Computed values

Within r2SCAN, Se on O's site in alpha-quartz SiO2 in P3221 (charge 0) is found to have an average Bader charge of 2 O atoms 3.3 Å from the defect center of -1.62 e, a Bader charge on a single Si atom at 3.6 Å from the defect centre of 3.23 e, a Bader charge on a single O atom at 3.8 Å from the defect centre of -1.62 e, a Bader charge on a single Si atom at 4.5 Å from the defect centre of 3.23 e, a Bader charge on a single Si atom at 4.8 Å from the defect centre of 3.23 e and a Bader charge on a single O atom at 4.9 Å from the defect centre of -1.61 e. Within r2SCAN, Zr on Hf's site in monoclinic HfO2 in P21/c (charge 0, atom: O with 2 Hf at 2.04 to 2.13 Å and 1 Zr at 2.06 Å, 2.1 Å from the defect) is found to have an O Bader charge q (ground state) of -1.30 e and a change in O Bader charge relative to the perfect crystal of -0.01 e.